First-principles data

Crystal	Symmetry	Case	Theory	Remark	Result
bixbyite indium(III) oxide	Ia-3	Se substituting for O, total spin moment of 0 μB in the +6 charge state and 1 μB in the +5 charge state	DFT-r2SCAN	it has rearranged away from the named sites; one charge is never the lowest (negative U); an unsure charge correction; one vibration describes it poorly; from an extrapolated curve; such barriers missed their lab check, and real ones can be far lower	classical electron-capture energy barrier from the crossing of the configuration-coordinate curves, initial charge +6 0.01 eV; Marcus activation energy for electron capture by the defect in charge state +6 0.01 eV
AlCl2I on Al/Cu-terminated θ-CuAl2(101)	-	-	rev-vdW-DF2	-	minimum bond length from adsorbed-species aluminum to surface copper 2.35 Å; shortest bond from adsorbate Al to surface Al 3.09 Å; minimum bond length from adsorbed-species chlorine to surface aluminum 2.35 Å; minimum bond length from adsorbed-species iodine to surface aluminum 3.02 Å; maximum Al-Cl bond length within the adsorbate 2.38 Å; aluminum–iodine bond length in the adsorbate 2.67 Å
hydroxylated m-HfO$_2$(-111) with terminal and bridging OH coverages of 2.3 and 2.3 nm⁻²	-	N atom (in C6H18N3Sn; bonded to 2 C and Sn, and to Hf of the surface; one of 2 alike) of the adsorbed product of the step O-H* + Sn(NMe2)4 → O-Sn(NMe2)3* + HNMe2, adsorbed at an areal density of 0.76/nm²	PBEsol ΔSCF on r2SCAN+rVV10 geometries	its lab check passed, but had no case like this; the product may have lower forms	binding energy E$_b$ of the nitrogen 1s level with respect to the vacuum level of the surface without adsorbates (calibrated to one measured line) 403.55 eV
GaN (gallium(III) nitride)	-	Li–Fe complex (Li$_\text{Ga}$–Fe$_\text{Ga}$), charge +1, spin 3, about Cs symmetry, nucleus: N with 3 Ga at 1.95 to 1.96 Å and 1 Li at 2.20 Å, 3.85 Å from the atom with the most spin, mean of 2 alike	DFT-HSE06	may be spin-contaminated	PAW-sphere p spin population of the atom 0.504 electrons
H$_2$* → 2 H* on EtCp-precovered Ir(211) (2.2 EtCp/nm²)	-	in-plane cell area 1.82 nm²	harmonic transition-state theory on r2SCAN+rVV10//rev-vdW-DF2	the same calculation in rev-vdW-DF2 missed its lab check on clean surfaces' barriers; any barrier to entering the layer is left out; the saddle is mainly another motion than the bond's breaking	log10 of the reactive sticking coefficient at 300 °C, neglecting site blocking by the layer -0.9
Ru(tmm)(CO)3 adsorbed on Ru(10-15) precovered with 2.4 tmm per nm²	-	1.69 nm² cell, tmm: trimethylenemethane	rev-vdW-DF2	a ligand is bound by another atom than usual	shortest bond from adsorbate Ru to surface Ru 2.62 Å; minimum bond length from adsorbed-species carbon to surface ruthenium 2.04 Å; minimum bond length from adsorbed-species oxygen to surface ruthenium 2.21 Å; maximum Ru-C bond length within the adsorbate 2.17 Å; longest C-C bond length in the adsorbate 1.46 Å; maximum C-O bond length within the adsorbate 1.28 Å
interstitial H near the interface of orthorhombic HfO2(100) on amorphous SiO2	-	0.7 Å into the amorphous SiO2 from interface 1, bonded to 1 O at charge +1, bonded to 1 Si at charge -1	HISS	one site in one model; the same calculation in HSE06 missed its lab check	trap level E$_t$(+1/-1) referenced to E$_V$ of orthorhombic HfO$_2$ 4.81 eV
amorphous indium gallium zinc oxide with an atomic ratio of In:Ga:Zn = 1:1:2	-	Zn atom (bonded to 4 O; 3.43 Å from the defect) at an O vacancy with one H 2.1 Å away (charge -1; as H on metal; the missing O was bonded to 2 Ga and 1 Zn; the metals nearest to the vacant site are Ga at 1.4 Å, Ga at 1.4 Å, Zn at 2.1 Å, In at 3.1 Å and Zn at 3.1 Å)	DFT-r2SCAN	such values missed their lab check; a learned potential made the glass; metals trap two of the electrons, and in HSE06 such forms are almost never as stable as charge +1	⁶⁷Zn quadrupole coupling C_Q (eQV_zz/h) -16.5 MHz; electric-field-gradient (EFG) asymmetry η 0.84
aqueous-phase water attack that cleaves the Si-O bond of a low-k carbon-doped oxide model (the Si(CH$_3$)(OH)$_2$-OSiH$_3$ cluster)	-	associative reaction in pure water with 4 more waters included explicitly	LC-ωPBE-D3(BJ)/SMD//B3LYP-D4	this method missed its lab check; the change with temperature is unreliable	log10 of the Eyring rate constant per bond (s⁻¹) in pure water at 80 °C -3.8; log10 of the Eyring rate constant per bond (s⁻¹) in pure water at 160 °C -2.6
amorphous Ga-Zn mixed oxide with a molar Ga-to-Zn ratio of 5:1	-	O atom (bonded to 2 Ga and 1 Zn; to 3 Ga without the defect; 3.49 Å from the defect) at interstitial H (charge +1; as a hydroxyl; nearest metals Ga at 2.4 Å, Zn at 2.5 Å, Zn at 2.5 Å, Ga at 2.6 Å and Ga at 2.8 Å)	LAK on r2SCAN geometries	such values missed their lab check; a learned potential made the glass	¹⁷O quadrupole coupling C_Q (eQV_zz/h) 3.04 MHz
Ni$_2$Si (dinickel silicide)	Pnma	free-standing (100) nanofilm (thickness 1.23 nm), 30 atomic layers, symmetric Ni termination, as-cut d$_{12}$ = 0.63 Å to the subsurface Ni layer	PBEsol on rescaled r2SCAN geometries	not checked against measurements	energy per atom relative to the bulk crystal at 0 K 0.229 eV per atom; surface excess energy based on nominal area at 0 K 2.12 J/m²
the aqueous cleavage of the Y-O bond of YCl2(H2O)-OY(OH)2(H2O) (a cluster model of Y2O3) by H3PO4	-	3 further explicit waters, etchant at 1 mol/L, a path on which the metal first binds the new group	B3LYP-D4/C-PCM	this method missed its lab check; the metal has fewer neighbors than in many solids, so may react far more easily than its film; the metal may hold too few waters; ωB97M-V's barriers on metals are below measured ones; forms with a further bridge, which can be much lower, were left out	rise in G at 25 °C evaluated between the same two points as the ωB97M-V barrier 37.8 kJ/mol